| crystal | case | theory | remark | lower limit of log10 of the uptake rate on Mo(110) over that on fluorinated SiO2 (250 °C) | lower limit of log10 of the uptake rate on Mo(110) over that on fluorinated SiO2 (400 °C) | lower limit of log10 of the uptake rate on Mo(110) over that on fluorinated SiO2 (550 °C) | upper limit of log10 of the uptake rate on Mo(110) over that on fluorinated SiO2 (250 °C) | upper limit of log10 of the uptake rate on Mo(110) over that on fluorinated SiO2 (400 °C) | upper limit of log10 of the uptake rate on Mo(110) over that on fluorinated SiO2 (550 °C) |
|---|---|---|---|---|---|---|---|---|---|
| bare Mo(110) versus amorphous SiO2 with 4.1 F per nm² | initial uptake of MoCl5 with no inhibitor, precursor pressure at the surface 10 Pa | transition-state theory on rev-vdW-DF2//r2SCAN+rVV10 (no better than guessing on published processes) | this method missed its lab check on sticking probabilities; first steps on ideal surfaces, not a film's selectivity; one patch of a glass that a learned potential made; the limits are for a further step that takes 1 s or no time; the slab has a lower form; this approach missed its lab check on selectivity; uptake on Mo(110) may be too high | 11.5 | 10.1 | 9.1 | 15.2 | 15.8 | 16.2 |